PET-OMAD-S (machine-learned potential) predicts that Si2GeP4 [P21/m] (remark: doubtful: the cell and its end members may not have kept one structure) has an energy of mixing from Si3P4 and Ge3P4 in the P63/m structure of 4.920 meV/atom.